We ran RPBE ΔSCF on r²SCAN+rVV10 geometries on a surface Ni atom (bonded to 4 Si, and to O of the adsorbate; 0.1 Å above the adsorbate-free surface's top heavy atom) beside intact adsorbed acetic acid on NiSi(010) (clean surface, Pnma indexing, b = shortest axis) (adsorbate coverage of 0.89 per nm²) (remark: its lab check passed, but had no case like this; the thin slab distorts; the surface is metastable, as it has a lower form; its calibration, in a metal, may not carry over; at best metastable, as a reacted form is lower) and found that its nickel 2p3/2 electron binding energy below the Fermi level after calibration against a single experimental peak is 852.73 eV.